Calculated properties

Task: estimate the transition-state theory on rev-vdW-DF2//r2SCAN+rVV10 result for (cyclopentadienyl)indium adsorbed on amorphous HfO2 surface with an OH density of 6.7 nm⁻² (1.19 nm² cell, gas at 10 Pa) (remark: not checked against measurements; one patch of a glass that a learned potential made).
Answer: log10 of the equilibrium fractional coverage by the intact molecule, ignoring reactions (250 °C) -5.8